Simulation summary

Formula  Space group  Theory  Remark  ΔH_mix relative to Pt2Si (P-62m) and Pt2Ge (P-62m) [meV per atom]
Pt6Si2Ge  #174  DFT (LDA)  doubtful: it includes the strain energy of another functional's geometry  -8.299